First-principles data

low-cristobalite SiO₂(101) with 4.9 single silanol groups per square nanometre, reaction O-Zr(C5H5)(NMe2)2* + NH3 → O-Zr(C5H5)(NH2)(NMe2)* + HNMe2 (co-reactant's ligand exchange; following O-H* + ZrCp(NMe2)3 → O-Zr(C5H5)(NMe2)2* + HNMe2; the grafted Zr is bonded to one O of the surface), surface supercell of 1.63 nm² / rev-vdW-DF2//r2SCAN+rVV10 (remark: not checked against measurements) / adsorption energy before reaction (negative if bound): -0.68 eV / energy of the separated products relative to the separated reactants, at the best site found: 0.13 eV
Si(100)-(2×1):F with one F per dimer atom, etch step (*Ge)(*Si)(*SiF)SiF + HF(g) → (*Si)(*SiF)SiF2 + *GeH (HF breaking the Si-Ge back bond; Ge in place of one of the site's Si neighbours), in-plane cell area of 1.18 nm² / rev-vdW-DF2//r2SCAN+rVV10 (remark: not checked against measurements) / reactant adsorption energy (negative if bound): -0.34 eV / E(product) − E(separated reactants): -0.51 eV
2×1-reconstructed clean Ge(001) surface at −3.0% biaxial in-plane strain, reaction PH3(g) → PH2* + H* (dissociative adsorption) at the two atoms of one dimer (bare Ge and bare Ge), surface supercell of 2.41 nm² / HSE06-D3(BJ)//r2SCAN+rVV10 (remark: not checked against measurements) / adsorption energy before reaction (negative if bound): -1.17 eV / energy of the product relative to the separated reactants: -1.60 eV
hydrogen-covered silicon (001) 2×1 surface, reaction SnH4(g) + H* → SnH3* + H2(g) (exchange with a surface group; the two bonds swap partners) at a surface Ge atom next to Ge, surface supercell of 2.36 nm² / r2SCAN+rVV10 (remark: not checked against measurements) / adsorption energy before reaction (negative if bound): -0.22 eV / overall reaction energy, from separated reactants to separated products: -0.65 eV / E_rxn with the gaseous product still adsorbed, relative to the separated reactants: -0.69 eV / energy needed to release the adsorbed product into the gas phase: 0.04 eV